{"compound": "HfBe2Ba2O6", "space_group": "R-3m, #166", "system": "(0001)-oriented surface, sites: 1", "method": "the study of adsorption in the RPA (on RPBE's orbitals and r²SCAN's structures)", "F adsorption energy (RPA) [eV]": 1.12}
{"compound": "TlIn2Ga2O10As", "space_group": "R-3, #148", "method": "DFT (r2SCAN)", "incompressibility [GPa]": 153}
{"compound": "VHgO3", "space_group": "Pnma, #62", "method": "r²SCAN+U", "total magnetic moment per atom [μB per atom]": 0.00}
{"compound": "Ta2LaNaO7", "space_group": "Ima2, #46", "method": "DFT (r2SCAN)", "average volume per atom [Å^3/atom]": 13.3}
{"compound": "Lu3Ga5O12", "space_group": "Ia-3d", "system": "O vacancy", "method": "r²SCAN, against HSE06's band edges", "O vacancy donor level below the CBM [eV]": 2.28, "deepest defect level measured from the nearest band edge [eV]": 2.46}
{"compound": "La3AsTe3", "space_group": "P213, #198", "method": "r²SCAN+rVV10", "weighted surface energy of the Wulff shape [J m-2]": 0.79, "Wulff shape flatness": 1, "elongation of the equilibrium crystal shape": 1, "particle sphericity from the Wulff construction": 0.98, "ΔE_f (5 nm particle) [eV atom⁻¹]": -1.666}
{"compound": "TaHfSc5N8", "space_group": "Immm, #71", "method": "DFT (r2SCAN)", "total magnetic moment per atom [μB per atom]": 0.00}
{"compound": "AlGeTe", "space_group": "P3m1, #156", "method": "r²SCAN+rVV10", "ΔE_f [eV atom⁻¹]": -0.33}
{"compound": "Zr2LiN3", "space_group": "P3112, #151", "system": "start: r²SCAN", "method": "G0W0 from r²SCAN", "minimum over k of E_c(k) − E_v(k) in r2SCAN-based G0W0 [eV]": 1.83, "difference between the direct and fundamental band gaps (G0W0 from r2SCAN) [eV]": 0.25}
{"compound": "Sc8BaAs5Se5", "space_group": "P2/m, #10", "method": "DFT (r2SCAN)", "average volume per atom [Å^3/atom]": 23.6}
{"compound": "TaTiLaO6", "space_group": "P-31m, #162", "method": "G0W0 from r²SCAN, before the exciton", "theoretical G₀W₀ quasiparticle gap (excitonic effects neglected) [eV]": 5.16}
{"compound": "BeSi2C3", "space_group": "P63/mmc", "method": "DD-r²SCANH", "theoretical energy gap [eV]": 1.90}